crystal & symmetry & method & result \\
\hline
C$_{14}$H$_{9}$ClF$_{2}$O$_{2}$S & P$\bar{1}$, No. 2 & r2SCAN+rVV10 & avg. Bader charge (C) 0.05 e; avg. Bader charge (H) 0.11 e; avg. Bader charge (O) -1.37 e; avg. Bader charge (S) 2.63 e; avg. Bader charge (Cl) -0.23 e; avg. Bader charge (F) -0.69 e \\
LuCu$_{3}$S$_{3}$ & R$\bar{3}$, No. 148 & r²SCAN & avg. Bader charge (Lu) 1.92 e; avg. Bader charge (Cu) 0.48 e; avg. Bader charge (S) -1.12 e \\